Computed values

Ti4Ni4In2BiSb (I-4), -0.5% (001) biaxial strain / SOGGA11 / computed band gap E_g: 0.37 eV
ZrSn3S7Se (P3m1), shear strain of +2.25% between the [11-20] and [1-100] directions / r2SCAN50 / computed band gap E_g: 3.75 eV
Sc4PSe3 (Pm-3m), -2% (111) biaxial strain / HSE03 / computed band gap E_g: 0.00 eV
Cu4Hg2SiGeS8 (Pm), uniaxial [100] strain of -0.5% / WC / computed band gap E_g: 0.53 eV
CuPN2 (I-42d) / HSE06 hybrid DFT / computed band gap E_g: 3.35 eV
VRu5 (Cmmm), on the lattice of VNi5 / HISS / computed band gap E_g: 0.00 eV
K2Pt (Fm-3m) / HSE06 hybrid DFT / computed band gap E_g: 2.14 eV
CuNb2Sb3 (P-4m2), uniaxial [001] strain of -1.5% / DFT (PBEsol) / computed band gap E_g: 0.00 eV